According to DFT-r2SCAN, the (20-21) Pd2SrZn3 surface (space group P6/mmm, No. 191) has a γ_surf of 1.01 J/m^2.

At the r2SCAN+rVV10 level, the (221) C3N2Zr8 surface (space group C2/m, No. 12) shows a γ_surf of 2.03 J/m^2.